Task: estimate the transition-state theory on RPBE with r2SCAN+rVV10's prefactor result for a single S adatom on bare CoSi2(111), ending in a Si-Co-Si trilayer (remark: the same calculation in r2SCAN+rVV10 missed its lab check on barriers).
Answer: rate per path of hopping in the easiest direction (25 °C) 720000 s⁻¹, rate per path of hopping in the easiest direction (100 °C) 1.6e+07 s⁻¹, rate per path of hopping in the easiest direction (250 °C) 5.5e+08 s⁻¹ and rate per path of hopping in the easiest direction (400 °C) 3.9e+09 s⁻¹

Q: What does r2SCAN+rVV10 give for SiMe2(NMe2)2 adsorbed on bare β-Si3N4(0001) (not dissociated, surface concentration 0.67E14 cm-2) (remark: the surface is metastable, as it has a lower form; at best metastable, as a reacted form is lower in r2SCAN+rVV10)?
A: The deformation energy of the surface is 0.92 eV, the deformation energy of the adsorbate is 1.96 eV, the interaction energy of the deformed adsorbate and surface is -6.47 eV and the nonlocal dispersion term of the adsorption energy is -0.76 eV.

Task: estimate the r2SCAN on HSE06 geometries result for the Ga–F complex (Ga_{Zr}–F_{i}) in baddeleyite (zirconium dioxide) (charge -1, spin 1/2, about C1 symmetry, nucleus: Zr with 8 O at 2.05 to 2.36 Å, 2.22 Å from the atom with the most spin) (remark: this charge is never the stable one; the isotropic part lacks core polarization; in a test radical the isotropic part was over 25% off the all-electron value).
Answer: axial ⁹¹Zr hyperfine coupling b (A∥ = a + 2b) 0.41 MHz

Q: What does DFT-HSE06 give for Sr on Ga's site in beta-Ga2O3 in C2/m (charge +2, spin 3/2, on the Ga site with 6 O at a mean 2.00 Å, about Cs symmetry, nucleus: Ga with 4 O at 1.81 to 1.87 Å, 3.89 Å from the atom with the most spin, mean of 2 alike) (remark: a lower, rearranged state exists; a state with opposed spins is lower; the ground state is unsure; the isotropic part lacks core polarization)?
A: The principal ⁶⁹Ga hyperfine value (smallest in size) is -18.0 MHz, the principal ⁶⁹Ga hyperfine value (middle in size) is -18.2 MHz and the principal ⁶⁹Ga hyperfine value (largest in size) is -19.0 MHz.

Q: What does DFT-HSE06 give for N on O's site near the interface of amorphous HfO2 on amorphous InGaZn4O7 (6.5 Å into the amorphous InGaZn4O7 from interface 2, at a site bonded to 1 Ga + 1 In + 2 Zn) (remark: one site in one model; one charge is only metastable; the glass itself may hold the carrier; includes a wider rearrangement of the stack; not converged with the cell's size; an unsure charge correction; this method missed its lab check)?
A: The transition level above valence band of amorphous InGaZn4O7 (+5/+4) is 2.59 eV, the transition level below conduction band of amorphous InGaZn4O7 (+5/+4) is -0.11 eV, the transition level above valence band of amorphous HfO2 (+5/+4) is 2.62 eV and the transition level below conduction band of amorphous HfO2 (+5/+4) is 2.93 eV.

Task: estimate the harmonic transition-state theory on optB88-vdW//rev-vdW-DF2 result for the reaction Si2Cl6* → SiCl2SiCl3* + Cl* on Si-terminated tetragonal MoSi2(112) precovered with 3.0 (Cp) per nm² (1.65 nm² cell) (remark: the same calculation in rev-vdW-DF2 missed its lab check on clean surfaces' barriers; the layer rearranges into a higher form than its reference, and a lower one may exist; the search may have missed a lower arrangement of the layer; may be too fast, as any rise to the separated fragments isn't counted).
Answer: log10 of the forward rate constant in s⁻¹ (200 °C) 3.5, log10 of the forward rate constant in s⁻¹ (300 °C) 5.2, log10 of the forward rate constant in s⁻¹ (400 °C) 6.3 and log10 of the reaction probability per collision from the gas (300 °C, if the layer doesn't block it) -4.7

Q: What does r2SCAN with HSE06 band edges give for substitutional Si on the O site in magnesium aluminate spinel (under the most favourable growth conditions for the dopant, Δμ_Si = 0 eV and Δμ_O = -5.61 eV relative to the elemental phases) (remark: an unsure finite-size correction; not checked against measurements)?
A: The formation energy with Fermi level at valence band top (charge +5) is -10.77 eV, the formation energy with Fermi level at valence band top (charge +4) is -9.35 eV and the formation energy with Fermi level at valence band top (charge +3) is -5.36 eV.

Task: estimate the binary-encounter-Bethe (BEB) theory on G0W0 levels//ωB97X-D3(BJ) result for gaseous SiF2(NCO) (name: difluoro(isocyanato)silicon) (remark: not checked against measurements).
Answer: total electron-impact ionization cross section at 12 eV 0.116 Å², total electron-impact ionization cross section at 15 eV 0.563 Å², total electron-impact ionization cross section at 20 eV 1.90 Å², total electron-impact ionization cross section at 30 eV 4.76 Å², total electron-impact ionization cross section at 50 eV 7.69 Å² and total electron-impact ionization cross section at 70 eV 8.78 Å²

Q: What does TASK give for a Ga vacancy with added 3 H near the interface of Al2O3 on As-terminated In0.5Ga0.5As(001) (5.4 Å into the In0.5Ga0.5As from its upper (001) interface with Al2O3, arsenic-terminated (interface 1)) (remark: one site in one model; one charge is only metastable; the same calculation in HSE06 missed its lab check)?
A: The transition level above valence band of In0.5Ga0.5As (+2/+1) is -0.19 eV, the transition level above valence band of In0.5Ga0.5As (+2/0) is -0.44 eV and the transition level above valence band of In0.5Ga0.5As (+1/0) is -0.69 eV.

Task: estimate the DFT-r2SCAN result for an Pd atom inserted into amorphous Ru72B28 (starting positions at the largest voids, after relaxation, mean over sites) (remark: a learned potential made the glass).
Answer: Bader charge of Pd (at rest) -0.22 e, Bader volume of Pd (at rest) 14.4 Å³, magnetic moment of Pd (at rest) 0 μB and distance from Pd to its nearest atom (at rest) 2.23 Å

Q: What does PBE0-D3(BJ)/SMD//B3LYP-D4 give for the aqueous cleavage of the Ge-Se bond of GeH2(OH)-SeGeH3 (a cluster model of GeSe) by HBr (3 further explicit waters, etchant at 1 mol/L, its parts already together, direct path with no adduct) (remark: this method missed its lab check)?
A: The Gibbs energy of the reactant complex relative to the separated reactants (25 °C) is 5.5 kJ/mol and the Gibbs energy of the product complex relative to the separated reactants (25 °C) is 47.1 kJ/mol.

Task: estimate the RPBE on r2SCAN geometries result for Y-for-Ta substitution in amorphous TaC (averaged over sites) (remark: not checked against measurements; a learned potential made the glass; some hops end in hardly any well; some hops differ from the host atom's; sites were chosen for an easy hop of the host's atom).
Answer: activation energy of the vacancy hop relative to Ta's own (barrier difference less binding) -1.58 eV